HISS gives V_As + O near the Al2O3/In0.5Ga0.5As(001) interface with cation termination (2.0 Å into the In0.5Ga0.5As from interface 1, its upper cation-terminated (001) face against Al2O3) (remark: one site in one model; a metastable level in HSE06; includes a wider rearrangement of the stack; the same calculation in HSE06 missed its lab check) a transition level above valence band of In0.5Ga0.5As (0/-1) of 0.84 eV. TASK predicts that interstitial H near the pseudomorphic In0.5Ga0.5As/InP(001) interface (3.1 Å from interface 1 on the In0.5Ga0.5As side, binds 1 As when charged +1 and 1 Ga when charged -1) (remark: one site in one model; its depth differs with its charge; the same calculation in HSE06 missed its lab check) has a transition level above valence band of In0.5Ga0.5As (+1/-1) of 0.70 eV.